Computed values

r2SCAN+rVV10 predicts that a surface Ti atom (bonded to 5 O, and to S of the adsorbate; 1.0 Å below the adsorbate-free surface's top heavy atom) beside the adsorbed product of the step H2S → SH* + H* (H2S dissociates at a bond to H) on bare rutile TiO2(110) (coverage 0.87 per nm²) (remark: the product may have lower forms) has a shortest Ti–O bond length of 1.94 angstrom, a longest Ti–O bond length of 2.20 angstrom and an interatomic distance of the Ti-S bond (substrate to adsorbate) of 2.36 angstrom.